Mg4ZnCdO6 (space group C2)
functional: PBEsol
volume: 10.1 Å³/atom

CoSBr (space group C2/m), nanosheet, 2 layers
functional: r2SCAN+rVV10
cleavage energy: 0.30 J/m2

BeNaAgSiSe4 (space group I-4)
functional: evGW0@r2SCAN
calculated band gap: 3.02 eV

tetragonal Cu3AsS4
functional: PBEsol
lattice constant a: 5.230 Å
lattice constant c: 10.42 Å
measured: a = 5.289 Å

silver tetraiodozincate (Ag2ZnI4) (space group Pmn21), Fe_Zn, 1 in 4
functional: PBEsol
remark: doubtful
calculated widest gap near the Fermi level: 0.767 eV

B2 PdAl (space group Pm-3m), Si substituting for Pd, 1 in 16
functional: HSE12s
density of states within about 0.4 eV of the Fermi level: 0.239 states/eV per atom

Sc4B7C (space group Cmmm), close pair
functional: SCAN
density of states within about 0.4 eV of the Fermi level: 0.258 states/eV per atom

MgZnGa(110) surface (space group C2/m), 11.1 Å film
functional: r2SCAN+SOC
remark: doubtful: it includes the strain energy of another functional's geometry
surface energy: 1.02 J/m2

Sc3HfAl8 (space group Cm), V_Sc^0 (next to 12 Al, 1 Hf and 3 Sc), 36-atom cell, from the pure elements
functional: PBEsol
defect formation energy: 2.90 eV

cesium tetrafluoroaurate (CsAuF4) (space group C2/m), Mg_Au (site 2 of 2), 1 in 4
functional: PBEsol
remark: doubtful: it relaxed to a cell whose proportions differ from the given one's by over 8%
calculated widest gap near the Fermi level: 2.726 eV
calculated gap between filled and empty levels: 0.000 eV

Co4NiAl3(11-20) surface (space group R3m), 5.2 Å film
functional: EAM (force field)
surface energy: 2.66 J/m2

InCu3O2 (space group Ibam), Cu_In^0, 36-atom cell
functional: AM05+U
density of states within about 0.4 eV of the Fermi level: 0.110 states/eV per atom